DFT results

1. In4FeRu3Ga4 (Imm2): PET-OMat-S (machine-learned potential) (remark: doubtful: the cell and its end members may not have kept one structure) E_mix (ref. InRuGa and InFeGa, both Cmcm) 14.35 meV per atom